PET-OMAD-S (machine-learned potential) run on KNaCuS2 (Cmc21) finished: G_Hill = 17.34 GPa, modulus of elasticity (Hill average) = 44.81 GPa, maximum zone-centre vibrational frequency of the computational cell = 305.3 cm-1, Voigt-Reuss-Hill Poisson ratio ν_VRH = 0.292, polycrystalline longitudinal sound velocity = 4.486 km s⁻¹, transverse elastic wave velocity in the polycrystal = 2.431 km s⁻¹
r2SCAN run on TiW4Si10 (I4/mmm), Al substituting for Si (site 5 of 5), 5% Al finished: near-Fermi-level density of states (DOS, window half-width ≈ 0.4 eV) = 0.213 states/eV per atom
r²SCAN+rVV10 run on Al1 B2 N2 P1 (P3m1) (remark: doubtful: the k-mesh, or the interpolation on it, may be too coarse) finished: near-Fermi-level density of states (DOS, window half-width ≈ 0.4 eV) = 0.060 states/eV per atom
r²SCAN+D3(BJ) run on S3 Se1 Sn1 Ti1 (P3m1), Bi on the S site (Bi_{S}) (site 6 of 6), dopant: Bi, 16.7% finished: a = 3.592 angstrom, unit-cell parameter c = 24.71 angstrom, average distance from the dopant site to its 3 nearest neighbors = 3.045 angstrom, volume change per atom = 4.340 %
rev-vdW-DF2 run on 1T-NbS2 (P-3m1) finished: near-Fermi-level density of states (DOS, window half-width ≈ 0.4 eV) = 0.532 states/eV per atom
HSE06 run on BeZnSe2 (Pmc21), (010) surface, 13.2 Å film finished: surface energy per unit area = 0.41 J/m²
LDA run on In1 Ti3, thin (001)-oriented layer, approximately 10 Å in thickness, {10-10}-oriented in the parent hexagonal frame, thallium in place of the outermost indium finished: near-Fermi-level density of states (DOS, window half-width ≈ 0.2 eV) = 1.138 states/eV per atom
PBEsol run on LaNiRuGe2 (I-4m2), neutral Ge-on-Ru antisite, 25-atom cell finished: near-Fermi-level density of states (DOS, window half-width ≈ 0.4 eV) = 0.582 states/eV per atom
HSE06 run on Fe5 Ge2 Ru1 Si1 Ti3 (Cm) finished: computed bandgap energy = 1.65 eV
PBEsol run on Ag4 Al3 Ca2 Mg1 (P4̄m2), Ti on the Ca site (Ti_{Ca}), dopant: Ti, 12.5% finished: near-Fermi-level density of states (DOS, window half-width ≈ 0.4 eV) = 0.478 states/eV per atom
LDA run on BaMnRhP2 (I-4m2), neutral Ba vacancy, 25-atom cell, from the pure elements (remark: doubtful: it includes the strain energy of another functional's geometry) finished: E_form = 3.55 eV
PBEsol run on S1 Sb2 Y3 (P3̄m1) (remark: without LO-TO splitting) finished: highest Γ-point phonon frequency = 250 cm-1
HSE06 run on (010)-oriented Ba3 La1 O4 surface (C2/m), 5.7 Å thick (remark: doubtful: it includes the strain energy of another functional's geometry) finished: surface energy per unit area = 0.75 J/m²
HSE06 run on (100)-oriented As1 K1 Li2 surface (Pmmn), 8.9 Å thick finished: computed lowest direct band-gap energy E_dir = 1.797 eV
MN15-L run on Al1 La2 Pd3 Si4 (P4̄m2) finished: near-Fermi-level density of states (DOS, window half-width ≈ 0.4 eV) = 0.325 states/eV per atom
PBEsol run on ordered Sn₀.₆Ge₀.₄ (Imma) finished: near-Fermi-level density of states (DOS, window half-width ≈ 0.4 eV) = 0.143 states/eV per atom, G_Hill = 24.83 GPa, modulus of elasticity (Hill average) = 63.69 GPa, maximum zone-centre vibrational frequency of the computational cell = 227.2 cm-1, Voigt-Reuss-Hill Poisson ratio ν_VRH = 0.282, Vickers hardness predicted by an empirical model = 3.749 GPa
PBEsol+DMFT run on (110)-oriented Co1 Cu1 Ti2 surface (P4mm), 6.4 Å thick finished: maximum PM-phase persistent d-shell moment = 0.397 μB, largest instantaneous d-shell moment m_inst = 1.734 μB, quasiparticle mass renormalization = 1.403
PBEsol run on Ca5Si2Bi (Fmmm), neutral Bi vacancy, 32-atom cell, from the pure elements finished: E_form = 3.18 eV
r2SCAN run on Ni1 Ti2 (Fd3̄m), Lu on the Ti site (Lu_{Ti}) (14-fold site), 1 of 16 replaced finished: a = 11.31 angstrom, average distance from the dopant site to its 14 nearest neighbors = 2.966 angstrom, volume change per atom = 1.933 %
PBEsol run on Ga1 In1 La2 O6 (C2/m) (remark: doubtful: the cell and its end members may not have kept one structure) finished: mixing enthalpy with respect to Imma LaInO₃ and Imma LaGaO₃ = 12.59 meV/atom
r2SCAN run on (110)-oriented Al2 Si1 Te1 surface (I4̄2d), 6.3 Å thick finished: computed bandgap energy = 0.19 eV
r2SCAN run on Nb5 Si3 (Fmmm), In on the Si site (In_{Si}) (site 3 of 3), 1 of 12 replaced finished: a = 9.373 angstrom, b-axis length = 9.392 angstrom, unit-cell parameter c = 11.93 angstrom, average distance from the dopant site to its 9 nearest neighbors = 2.709 angstrom, volume change per atom = 1.871 %
BEEF-vdW run on LiNbO3-type NiTiO₃, As on the O site (As_{O}), 1 of 24 replaced (remark: not the ground state) finished: computed E_LUMO − E_HOMO = 0.045 eV
PBEsol run on Ag1 Au1 Ba4 O6 (Cmcm) finished: computed largest gap near E_F = 1.903 eV, computed E_LUMO − E_HOMO = 1.903 eV
HSE06 run on Ge3 O4 Se2 (P1) finished: ρ = 4.400 g/cm³, mean nearest-neighbour (NN) spacing = 1.878 angstrom, a = 5.163 angstrom, b-axis length = 5.942 angstrom, unit-cell parameter c = 6.001 angstrom, average distance from O to its 2 nearest neighbors = 1.757 angstrom
HSE06 run on (001)-oriented Be1 Cs1 F3 surface (P2₁2₁2₁), 12.9 Å thick finished: conduction band minimum below the vacuum level = 0.47 eV
HISS run on (112̄0)-oriented Al3 Co2 Ni1 surface (P3m1), 8.1 Å thick finished: net spin moment = 0.61 Bohr magnetons per atom
r²SCAN+D3(BJ) run on (010)-oriented Br1 F3 K2 Pd1 surface (Amm2), 14.8 Å thick finished: conduction band minimum below the vacuum level = 3.86 eV
TASK run on Mn1 Ni2 Pd1 (P4/mmm), neutral C interstitial (Cᵢ), 32 atoms per supercell finished: near-Fermi-level density of states (DOS, window half-width ≈ 0.4 eV) = 0.591 states/eV per atom, degree of spin polarisation around E_F = -48.88 %, total magnetization of the cell = 42.19 μB, largest single-site spin moment (m_max) = 3.955 μB
evGW0@PBEsol run on O4 Sn1 Ti1 (I4₁md) finished: computed bandgap energy = 4.03 eV
vdW-DF-cx run on ordered In₀.₅Ga₀.₅Se (P3m1), two-dimensional crystal, thickness of 2 layers finished: conduction band minimum below the vacuum level = 4.73 eV
HSE06 run on (010)-oriented Al1 As3 B1 Ga1 surface (Cm), 3.8 Å thick finished: computed lowest direct band-gap energy E_dir = 2.424 eV